Computed values

Calculations on P$_{\mathrm{Te}}$ in S5 Te1 Ti3 (P3m1) (1 out of 4) with r²SCAN+D3(BJ) yield a substitution energy of 0.7 eV.

Calculations on Li substituting for Al in Mn2CoAl (F-43m) (1 in 8) with DFT-PBEsol (remark: doubtful) yield a substitution energy of 2.3 eV.

With hybrid DFT (HSE06), we obtain for Sc$_{\mathrm{Pt}}$ (site 2 of 2) in TiAl3-type VPt$_{3}$ (1 out of 27) (remark: doubtful: it includes the strain energy of another functional's geometry) a substitution energy of -2.1 eV.

Calculations on Bi$_{\mathrm{Mo}}$ in molybdenum mononitride (P3m1) (1 out of 18) with hybrid DFT (HSE06) yield a substitution energy of 5.1 eV.

With DFT-PBEsol, we obtain for Se$_{\mathrm{Sb}}$ in Ga3 N1 P1 Sb1 (C2) (1 out of 5) (remark: doubtful: it relaxed to a cell whose proportions differ from the given one's by over 8%) a substitution energy of -1.1 eV.

With SevenNet-0 (machine-learned potential), we obtain for Cd$_{\mathrm{Al}}$ in Al3 Pd2 Y1 (P6/mmm) (1 out of 18) a substitution energy of 1.0 eV.

With DFT-PBEsol, we obtain for Sb$_{\mathrm{Sn}}$ in Ge5 Si2 Sn1 (Pmm2) (1 out of 4) a substitution energy of 0.7 eV.

Calculations on W$_{\mathrm{Pt}}$ in damiaoite (PtIn$_{2}$) (1 out of 8) with PET-OMAD-S (machine-learned potential) yield a substitution energy of 4.5 eV.

With MACE-MPA-0 (machine-learned potential), we obtain for Na substituting for Ag in Ba2AgO3 (Immm) (1 in 5) a substitution energy of -1.5 eV.

Calculations on Zr$_{\mathrm{Ti}}$ in Rh7 Ti1 (Fm$\bar{3}$m) (1 out of 4) with DFT (LDA) (remark: doubtful: it includes the strain energy of another functional's geometry) yield a substitution energy of -0.1 eV.

Calculations on Zr substituting for Al in WAlO4 (C2/m) (1 in 6) with r²SCAN+rVV10 (remark: doubtful: the cell's symmetry or starting geometry may have kept it from a lower structure) yield a substitution energy of 0.7 eV.

With DFT (r2SCAN), we obtain for Ag$_{\mathrm{Hg}}$ (site 2 of 4) in Cd2 Hg4 Mg1 Te7 (P1) (1 out of 8) a substitution energy of 0.6 eV.